Nb3C (space group R-3c), spin-paired calculation by r2SCAN -> density 7.86 g/cm³, cohesive energy 7.01 eV/atom, states at Fermi level 0.99 per eV per atom
Rb2ReBr6 (space group P-3m1) by r2SCAN+rVV10 -> density 4.91 g/cm³, energy above competing phases 36 meV/atom, cohesive energy 3.25 eV/atom
Lu2MgS4 (space group Fd-3m) by r2SCAN+rVV10 -> density 5.14 g/cm³, energy above competing phases -6 meV/atom, cohesive energy 5.49 eV/atom
BaSr2Bi2 (space group P-3m1) by PBE -> density 5.37 g/cm³, energy above competing phases -6 meV/atom, cohesive energy 2.96 eV/atom
K2C2 (space group I41/acd) by r2SCAN -> density 1.61 g/cm³, energy above competing phases 164 meV/atom, cohesive energy 4.10 eV/atom; vs lab value: density = 1.62 g/cm³ (X-ray)
Lu2H2TeSe (space group P3m1) by r2SCAN -> density 9.06 g/cm³, energy above competing phases 29 meV/atom, cohesive energy 4.36 eV/atom
La2GaPS6 (space group Pc) by r2SCAN -> density 4.02 g/cm³, energy above competing phases 50 meV/atom, cohesive energy 4.71 eV/atom
Sc3Si5 (space group P-62m) by r2SCAN -> density 3.42 g/cm³, energy above competing phases 26 meV/atom, cohesive energy 5.05 eV/atom, states at Fermi level 0.40 per eV per atom
V6O13 (hexavanadium tridecaoxide) (space group Cm) by r2SCAN -> density 3.63 g/cm³, energy above competing phases 63 meV/atom, cohesive energy 5.95 eV/atom, states at Fermi level 0.24 per eV per atom; vs lab value: V6O13 (C2/m): density = 3.92 g/cm³
Y2CrVO8 (space group F222) by r2SCAN+U -> density 4.27 g/cm³, energy above competing phases 1 meV/atom
SrN2 (strontium pernitride) (space group I4/mmm) by r2SCAN -> density 4.23 g/cm³, cohesive energy 4.40 eV/atom, states at Fermi level 0.482 per eV per atom
MnFe2TcO6 (space group R3) by r2SCAN+U -> density 5.60 g/cm³